Calculated properties

* H at an interstitial site in amorphous In-Zn oxide (In:Zn = 1:2 at. ratio), 156-atom model no. 5: DD-PBE0 (remark: a learned potential made the glass; the activation energy is too high, to judge by measurements) activation energy for long-range migration out of the deepest trap site, charge +1 1.34 eV
* ZB InP, Be_In: r2SCAN+rVV10 closest beryllium–phosphorus distance, charge state -1 2.26 Å, off-centre displacement of the Be atom at charge -1 0.05 Å
* Au2 cluster adsorbed on clean TiC(100), lowest-energy isomer identified, without surface reaction: r2SCAN+rVV10 (remark: this method missed its lab check) cluster binding energy per atom vs. separated adatoms on the surface (positive = bound) 0.32 eV, single-atom removal energy, referenced to an isolated adatom on the surface 0.63 eV, E_form per atom (vs. bulk metal) 1.06 eV, average binding energy per atom of the supported cluster, free-atom reference (positive = bound) 2.75 eV
* gaseous Se(OH)2⁻, doublet, anion of: dihydroxoselenium: ωB97X-D3(BJ) q_Hirshfeld(Se) -0.24 e, Hirshfeld q(OH) per ligand -0.38 e, integrated spin density on the Se atom (Hirshfeld partitioning) 0.70, Hirshfeld spin per OH ligand 0.15
* Mo(NH2)Cl bound to the (001) face of β-Mo2N terminated by both molybdenum and nitrogen: rev-vdW-DF2 (remark: this method missed its lab check; the program warned about an electronic state) energy of formation from Mo(s), HCl(g), NH3(g) and H2(g) -2.10 eV
* freestanding (001)-oriented ZrO2 thin film 6 cation layers thick, cut from the ferroelectric orthorhombic Pca2_1 phase, biaxially strained by +1.5%, positive and negative faces capped with OH⁻ and H⁺ respectively, 1 of each per 27 Å² cell, polar axis [001]: PBEsol on r2SCAN+rVV10 geometries (remark: not checked against measurements; rough, as the bare film leaves this phase) ΔE per surface charge pair added by H2O uptake, vs. the bare slab (negative if favorable) -0.707 eV
* adsorbed H2O2 on bare amorphous InGaZnO4, coverage 0.86 per nm², reacted: split into O2H (on Zn) and H (on O), 1 O-H bond opened: RPBE-D3//r2SCAN+rVV10 (remark: not checked against measurements; one small patch, and a learned potential made the glass; other products may be lower) adsorption energy with surface reaction, referenced to the gas-phase molecule (exothermic negative) -1.28 eV
* nitrogen substituting for oxygen in amorphous indium gallium zinc oxide (In:Ga:Zn = 10:1:1), averaged over sites: HSE06 hybrid DFT (remark: a learned potential made the glass; not checked against measurements, and a related check on crystals missed; a single hole may be bound too weakly) effective U of the defect 0.02 eV